Formula; Symmetry; Case; Method; Remark; Result
Heusler Ru2MnGa; Fm-3m; (111) surface, ending in Ga over Ru; r2SCAN; -; work function 4.72 eV
orthorhombic Mg2GeSiN4; Pmn2_1; V_N center, site 2a at 0 0.64 0.65; r²SCAN with HSE06 band edges; further charges may be stable; "zero phonon line (hole capture at charge 0) 2.87 eV; relaxation energy (hole capture at charge 0) 0.78 eV; mean phonon energy (hole capture at charge 0) 64 meV; lower bound on the Huang Rhys factor (hole capture at charge 0) 12.1; classical barrier to nonradiative capture (hole capture at charge 0) 1.41 eV; emission peak if radiative (hole capture at charge 0) 2.09 eV"
Rb2PaF7; C2/c; (001) surface, ending in F over F and Rb, from the bulk band edges; r2SCAN; -; electron affinity 3.84 eV
trigonal SrMg2S3; P-3m1; self-trapped hole (STH); r2SCAN; -; "trapping energy 0.09 eV; level above valence band 0.98 eV; distortion energy 0.89 eV; hopping barrier 0.09 eV"
AgCd2AlS4; I-42m; Cd on Ag's site; r²SCAN with HSE06 band edges; -; "transition level above valence band (+1/0) 2.43 eV; transition level below conduction band (+1/0) 0.04 eV"
orthorhombic ZnBeTe2; Pmn2_1; Al_Zn center, in the growth that favours it most; r²SCAN+rVV10 with HSE06 band edges; -; "formation energy with Fermi level at valence band top (charge +1) -0.72 eV; formation energy with Fermi level at valence band top (charge 0) 1.65 eV; formation energy with Fermi level at valence band top (charge -1) 3.71 eV"
tetragonal CaMnSn(100) slab; P4/nmm; top layer a half-occupied layer of CaMnSn, then CaMnSn; r2SCAN; -; surface energy 1.23 J/m2
Cr3Si-type Nb3Sb; -; V_Sb⁰ center, Sb-rich; r2SCAN; ends as Nb on Sb's site beside a vacancy of Nb; "unrelaxed formation energy 5.71 eV; change of net moment 0.0 μB"
Zn1.25Mg0.75PN3; Cmc21; random alloy; HSE06; -; calculated band gap 4.48 eV
pseudowollastonite (CaSiO3); C2/c; Cl on O's site, site 8f at 0.15 0.15 0.19; HSE06; -; "transition level above valence band (+1/-1) 4.75 eV; transition level below conduction band (+1/-1) 1.79 eV"
triclinic LiVCl4; P-1; -; r²SCAN+U+rVV10; -; "layer thickness between outermost nuclei 2.76 Å; layer strain when freed 0.0 %; layer spacing in the crystal 5.71 Å; shortest contact between layers 3.65 Å"
Na14Cd2O9; P-3; Co on Cd's site; r²SCAN with HSE06 band edges; -; emission width at 300 K (hole capture at charge 0) 0.64 eV
hexagonal YMn6Ge6; P6/mmm; V_Y⁰ center, Y-rich; r2SCAN; -; "unrelaxed formation energy 4.01 eV; change of net moment 0.0 μB"
rhombohedral Sc3Ti5N8; R-3m; -; r2SCAN; -; volume 10.1 Å³/atom
beta-Si3N4; P63/m; O on N's site next to O on N's site; PBE0; the host may rearrange around O_N(-1); binding energy (positive if they attract) (O_N(-1) + O_N(+1) → O_N–O_N(0)) 1.25 eV
rutile SnO2; -; (Zn_Sn–Ta_Sn) defect complex; HSE06; -; "transition level above valence band (+1/0) 0.43 eV; transition level below conduction band (+1/0) 2.41 eV; transition level above valence band (0/-1) 0.90 eV; transition level below conduction band (0/-1) 1.95 eV"
hexagonal La5Si3O13; P6_3/m; -; r2SCAN; -; volume 14.2 Å³/atom
HfZrO4; Pc; Sr on Hf's site next to Ti on Hf's site, an ordered alloy; r2SCAN; -; "transition level above valence band (-2/-3) 3.79 eV; transition level above valence band (-3/-4) 4.46 eV"
SrGaTaO5; C2/c; Li on Sr's site, in the growth that favours it most; r²SCAN with HSE06 band edges; -; formation energy with Fermi level in mid gap 1.26 eV
tetragonal InPS4; I-4; -; r²SCAN with HSE06 band edges; -; p type limit above valence band 0.39 eV
Ba2InO3F; P4/nmm; interstitial H; r²SCAN with HSE06 band edges; further charges may be stable; "transition level above valence band (+1/-1) 2.33 eV; transition level below conduction band (+1/-1) 1.29 eV"
monoclinic RbTi2Br9; P2/c; Ta_Ti center, in equilibrium with the phases into which the crystal would decompose; r²SCAN+rVV10 with HSE06 band edges; -; "formation energy with Fermi level at valence band top (charge +1) -1.50 eV; formation energy with Fermi level at valence band top (charge 0) 0.27 eV; formation energy with Fermi level at valence band top (charge -1) 2.82 eV"
Y2Cu2In; P4/mbm; (110) surface, ending in half a plane of Y over 2 In and, on the other side, ending in half a plane of Y over Cu; r2SCAN; -; "mean surface energy 1.36 J/m²; mean tensile surface stress averaged over directions 0.8 N/m"
NbCrGe; P-62m; dilute P solute; r2SCAN; it replaces Ge; "heat of solution at saturation -0.03 eV; change of volume -5.0 Å³ per solute atom"